Computed values

r2SCAN run on orthorhombic Cu2 Pd8 S1 in Immm, no. 71 finished: unscreened plasma energy of free electrons = 3.49 eV, least unscreened plasma energy over polarisations = 3.19 eV, plasmonic quality −ε1/ε2 at 633 nm = 0.31, sunlight absorbed by an opaque piece = 36 %, daylight through a 10 nm film = 25 %, width of hyperbolic range = 0.00 eV